Calculated properties

ordered Zr₀.₅Ti₀.₅Zn₂ (F4̄3m, no. 216), Li incorporated on the Zn sublattice (Li_Zn), on 1 of 16 sublattice sites | r2SCAN meta-GGA | a-axis length 7.223 Å | average bond length at the dopant site (6 nearest neighbors) 2.522 Å | volume change per atom 0.095 %
Ag₈Al (I4/mmm, no. 139) | r2SCAN meta-GGA | a-axis length 8.640 Å | unit-cell edge length c 4.103 Å | theoretical density 9.651 g/cm^3 | ⟨d_NN⟩ 2.845 Å | min. internuclear distance 2.829 Å
A15 V₃Sn, Rh incorporated on the Sn sublattice (Rh_Sn), with 12.5% rhodium | r2SCAN meta-GGA | a-axis length 4.911 Å | average bond length at the dopant site (12 nearest neighbors) 2.678 Å | volume change per atom -1.445 %
Ga₂AlAsSb₂ (Cm, no. 8), Ge incorporated on the Al sublattice (Ge_Al), on 1 of 6 sublattice sites | r2SCAN meta-GGA | a-axis length 14.02 Å | b-axis length 4.276 Å | unit-cell edge length c 5.997 Å | average bond length at the dopant site (4 nearest neighbors) 2.635 Å
Hf₄ZnN₃ (P6₃/mmc, no. 194), Mg incorporated on the Zn sublattice (Mg_Zn), on 1 of 6 sublattice sites | r2SCAN meta-GGA | a-axis length 3.205 Å | unit-cell edge length c 24.57 Å | average bond length at the dopant site (12 nearest neighbors) 3.102 Å | volume change per atom 1.012 %
Fr2NiO2 (I4/mmm) | r2SCAN meta-GGA | a-axis length 4.494 Å | unit-cell edge length c 13.83 Å
Fe₂CoGe (F4̄3m, no. 216), Al incorporated on the Co sublattice (Al_Co), on 1 of 8 sublattice sites | DFT (PBEsol) | a-axis length 5.655 Å | average bond length at the dopant site (8 nearest neighbors) 2.509 Å | volume change per atom 1.452 %
In₃AlP₂As₂ (P3m1, no. 156) | r2SCAN meta-GGA | a-axis length 4.155 Å | unit-cell edge length c 13.72 Å
Ba2CaS3 (P-3m1), Na substituting for Ba, 1 in 8 | r2SCAN meta-GGA | a-axis length 4.341 Å | unit-cell edge length c 10.69 Å | average bond length at the dopant site (6 nearest neighbors) 3.143 Å | volume change per atom -1.777 %
Pd₃In (P6₃/mmc, no. 194) | r2SCAN meta-GGA | a-axis length 5.691 Å | unit-cell edge length c 4.567 Å
Sb4SSeTe4 (R3m) | r2SCAN+D3(BJ) | a-axis length 4.173 Å | unit-cell edge length c 60.00 Å
AgInSe2 (R-3m) | r2SCAN meta-GGA | a-axis length 3.964 Å | unit-cell edge length c 19.90 Å [measured: a = 3.947, c = 19.884 Å (α-NaFeO2 type, 300 K, high-pressure phase, metastable at 1 bar)]
WMo₂Cr (P4mm, no. 99) | r2SCAN meta-GGA | a-axis length 3.086 Å | unit-cell edge length c 6.171 Å
ZnIn₂ (Fm3̄m, no. 225), Sn incorporated on the In sublattice (Sn_In), on 1 of 16 sublattice sites | r2SCAN meta-GGA | a-axis length 6.547 Å | average bond length at the dopant site (4 nearest neighbors) 2.827 Å | volume change per atom 0.238 %
TaSn₂PtSe₈ (P3m1, no. 156), P incorporated on the Se sublattice (P_Se) (site 5 of 8), on 1 of 32 sublattice sites | r2SCAN+rVV10 | a-axis length 3.717 Å | unit-cell edge length c 24.03 Å | average bond length at the dopant site (3 nearest neighbors) 2.366 Å | volume change per atom -0.815 %
Ti₂Co₃Al (Cmmm, no. 65), Zr incorporated on the Ti sublattice (Zr_Ti), on 1 of 8 sublattice sites | r2SCAN meta-GGA | a-axis length 4.176 Å | b-axis length 12.52 Å | unit-cell edge length c 2.978 Å | average bond length at the dopant site (8 nearest neighbors) 2.614 Å | volume change per atom 2.248 %
YScCTe (P6₃mc, no. 186) | r2SCAN meta-GGA | a-axis length 3.733 Å | unit-cell edge length c 13.53 Å | theoretical density 5.565 g/cm^3 | ⟨d_NN⟩ 2.599 Å | min. internuclear distance 2.463 Å
InGa₂PAs₂ (P3m1, no. 156), C incorporated on the P sublattice (C_P) (site 2 of 2), on 1 of 8 sublattice sites | r2SCAN meta-GGA | a-axis length 4.003 Å | unit-cell edge length c 20.10 Å | average bond length at the dopant site (4 nearest neighbors) 2.089 Å | volume change per atom -2.103 %
Ir3Pt (P4/mmm) | r2SCAN meta-GGA | a-axis length 2.730 Å | unit-cell edge length c 7.769 Å | theoretical density 22.13 g/cm^3 | ⟨d_NN⟩ 2.701 Å | min. internuclear distance 2.691 Å
Ta₅Nb₂MoC₈ (C2/m, no. 12), Sc incorporated on the Ta sublattice (Sc_Ta) (site 1 of 4), on 1 of 10 sublattice sites | r2SCAN meta-GGA | a-axis length 10.93 Å | b-axis length 6.308 Å | unit-cell edge length c 6.312 Å | average bond length at the dopant site (6 nearest neighbors) 2.266 Å | volume change per atom 0.385 %
CaPtIn₅ (P4/mmm, no. 123), Ag incorporated on the In sublattice (Ag_In) (11-fold site), on 1 of 20 sublattice sites | r2SCAN meta-GGA | a-axis length 4.693 Å | unit-cell edge length c 7.482 Å | average bond length at the dopant site (11 nearest neighbors) 3.112 Å | volume change per atom -0.882 %
Ni₂AuIn₂ (P4/mbm, no. 127) | r2SCAN meta-GGA | a-axis length 6.900 Å | unit-cell edge length c 3.363 Å
sudovikovite (platinum diselenide), B incorporated on the Pt sublattice (B_Pt), on 1 of 9 sublattice sites | rVV10 | a-axis length 3.768 Å | unit-cell edge length c 5.218 Å | average bond length at the dopant site (6 nearest neighbors) 2.400 Å | volume change per atom -1.940 %
RaAs₂O₆ (P3̄1m, no. 162) | HSE06 hybrid DFT | a-axis length 4.897 Å | unit-cell edge length c 6.036 Å
Ti₄MoCo₃ (P4/mmm, no. 123) | r2SCAN meta-GGA | a-axis length 3.035 Å | unit-cell edge length c 11.81 Å
LuAuAl (P31m, no. 157), Ga incorporated on the Al sublattice (Ga_Al), on 1 of 9 sublattice sites | r2SCAN meta-GGA | a-axis length 7.135 Å | unit-cell edge length c 4.038 Å | average bond length at the dopant site (12 nearest neighbors) 3.027 Å | volume change per atom -0.086 %
Pt₄Ag, film, in (101) orientation,, ≈10-Å-thick layer, film plane {531} in the underlying cubic frame | DFT (PBEsol) | a-axis length 4.833 Å | b-axis length 4.833 Å | ⟨d_NN⟩ 2.651 Å | vertical distance between the top and bottom atoms 8.808 Å
ZrPdGe (Pnma, no. 62), Ti incorporated on the Zr sublattice (Ti_Zr), with 6.25% titanium | r2SCAN meta-GGA | a-axis length 6.693 Å | b-axis length 3.955 Å | unit-cell edge length c 7.724 Å | average bond length at the dopant site (15 nearest neighbors) 3.078 Å | volume change per atom -0.571 %
zinc-blende GaSb (F-43m), Ag substituting for Ga, 6.25% Ag | r2SCAN meta-GGA (remark: doubtful: the k-mesh, or the interpolation on it, may be too coarse) | a-axis length 6.132 Å | average bond length at the dopant site (4 nearest neighbors) 2.666 Å | volume change per atom -0.007 %
Ba₃RuSb₂O₆ (P3̄m1, no. 164) | r2SCAN meta-GGA | a-axis length 5.814 Å | unit-cell edge length c 6.996 Å | theoretical density 6.913 g/cm^3 | ⟨d_NN⟩ 2.232 Å | average distance from Ba to its 6 nearest neighbors 2.839 Å
Sr₂Cu₃Ga₄Ge (P4̄m2, no. 115), In incorporated on the Ge sublattice (In_Ge), on 1 of 4 sublattice sites | r2SCAN meta-GGA | a-axis length 4.264 Å | unit-cell edge length c 10.62 Å | average bond length at the dopant site (4 nearest neighbors) 2.687 Å | volume change per atom 1.066 %
YNiCuZn (R3m, no. 160) | r2SCAN meta-GGA | a-axis length 4.153 Å | unit-cell edge length c 13.55 Å | theoretical density 6.807 g/cm^3 | ⟨d_NN⟩ 2.516 Å | min. internuclear distance 2.426 Å